Computed values

RhPt2Cu5 in I4/mmm, neutral Cu-on-Pt antisite, 32-atom cell, from the pure elements | r2SCAN | formation enthalpy: 0.33 eV
Tl2ZnI4 in P2_1, neutral I monovacancy (VI) (site 2 of 4), vs. pure elements, 28 atoms/cell | r2SCAN+rVV10+SOC (remark: doubtful: it includes the strain energy of another functional's geometry) | formation enthalpy: 3.58 eV
ScGeTaO6 in P4_2nm, (1 0 0) face, 9.3 Å slab | GAM | ionization potential (IP): 7.63 eV
NbMoN in P4/nmm, (101) surface, 11.4 Å film | HSE06 (remark: doubtful: it includes the strain energy of another functional's geometry) | surface energy: 3.49 J m⁻²